First-principles data

At the r2SCAN meta-GGA level, an O atom (bonded to 1 In, 1 Ga and 2 Zn; 3.73 Å from the defect) at an O vacancy (charge 0; the missing O was bonded to 1 In, 1 Ga and 2 Zn; nearest metals Ga at 1.6 Å, Zn at 1.9 Å, Zn at 2.5 Å, In at 2.5 Å and Ga at 3.5 Å) in a-InGaZnO4 (cooling rate 3 K/ps) (remark: not checked against measurements; a learned potential made the glass; with the core hole its sign may differ) shows an initial-state O 1s core-level shift (CLS) from the mean O binding energy in the defect-free film of -0.27 eV and an initial-state ΔBE(O 1s) vs. the same atom without the defect of -0.23 eV.